DFT results

r2SCAN+rVV10 run on P42/nmc ZrO2 with 12.5% of the cations replaced by Al, compensating V_O on 3.12% of O sites, and a clustered arrangement of the dopants on neighbouring sites, stress-free, Zr28Al4O62 cell finished: mean Born effective charge of Al = 3.17 e, mean Born effective charge of Zr = 5.29 e, mean Born effective charge of O = -2.59 e
r2SCAN+rVV10 run on polar orthorhombic (Pca21) HfO2 with Al on 3.12% of the cation sites, Sc on 3.12% of the cation sites and compensating vacancies on 1.56% of the O sites, stress-free, one quasi-random Hf30AlScO63 cell finished: mean Born effective charge of Al = 3.32 e, mean Born effective charge of Hf = 5.16 e, mean Born effective charge of Sc = 4.00 e, mean Born effective charge of O = -2.57 e